monoclinic zinc molybdenum oxide (ZnMo2O7) (space group No. 15)
functional: DFT (r2SCAN)
atomic volume: 11.6 Å³/atom

monoclinic SnGeO4 (space group No. 13)
functional: r2SCAN+rVV10
atomic volume: 10.5 Å³/atom

InSbTe (space group Pnma)
functional: r2SCAN+rVV10
atomic volume: 33.4 Å³/atom

tetragonal hafnium zirconium carbide (HfZr2C) (space group No. 139)
functional: DFT (r2SCAN)
atomic volume: 18.3 Å³/atom

orthorhombic iron silicide (FeSi3) (space group No. 65)
functional: DFT (r2SCAN)
atomic volume: 13.3 Å³/atom

orthorhombic Si2CO6 (space group No. 63)
functional: r2SCAN+rVV10
atomic volume: 13.5 Å³/atom

orthorhombic zinc nickel telluride (Zn3NiTe5) (space group No. 55)
functional: r2SCAN+rVV10
atomic volume: 26.1 Å³/atom

BeInAlSiN4 (space group Pc)
functional: hybrid DFT (HSE06)
atomic volume: 10.3 Å³/atom